Calculated properties

ωB97M-V/SMD//B3LYP-D4 run on fourth transition state in the aqueous cleavage of the Ti-N bond of Ti(OOH)(OH)2-NHTi(OH)3 (a cluster model of titanium nitride in peroxide) by H2O2 (keeping its O-O bond), 3 further explicit waters, etchant at 1 mol/L, a path on which the metal first binds the new group; at this point: Ti-N breaks (remark: the vibrations don't confirm a saddle) finished: Wiberg bond index of the Ti–N bond to the leaving group = 0.04, IAO-derived charge of the titanium center = 1.42 e, leaving-nitrogen IAO charge = -0.84 e
ωB97M-V/SMD//B3LYP-D4 run on second intermediate in the aqueous cleavage of the Ti-N bond of Ti(OH)3-NHTi(OH)3 (a cluster model of the oxidised surface of a nitride of Ti) by H2PO4⁻, 3 further explicit waters, etchant at 1 mol/L, a path on which the metal first binds the new group; at this point: with the bond whole and a new group other than water on the metal finished: Wiberg bond index of the Ti–N bond to the leaving group = 0.57, IAO-derived charge of the titanium center = 1.46 e, leaving-nitrogen IAO charge = -0.90 e
ωB97M-V/SMD//B3LYP-D4 run on second intermediate in the aqueous cleavage of the Ti-N bond of TiF3-NHTi(OH)3 (a cluster model of the oxidised surface of a nitride of Ti) by HO2⁻ (keeping its O-O bond), 3 further explicit waters, etchant at 1 mol/L, a path on which the metal first binds the new group; at this point: with the bond whole and a new group other than water on the metal finished: Wiberg bond index of the Ti–N bond to the leaving group = 0.44, IAO-derived charge of the titanium center = 1.56 e, leaving-nitrogen IAO charge = -0.94 e